Within LAK on r2SCAN geometries, an O atom (bonded to 3 In and 1 Ga; to 2 In and 1 Ga without the defect; 3.36 Å from the defect) at interstitial H (charge -1; as a hydroxyl; nearest metals Zn at 2.4 Å, Zn at 2.5 Å, In at 2.6 Å, In at 2.6 Å and In at 2.7 Å) in amorphous In-Ga-Zn-O (In:Ga:Zn = 2:1:3) (remark: such values missed their lab check; a learned potential made the glass; metals trap two of the electrons, and in HSE06 such forms are almost never as stable as charge +1; includes a lasting rearrangement of the glass) is found to have a ¹⁷O quadrupole coupling C_Q (eQV_zz/h) of -1.48 MHz.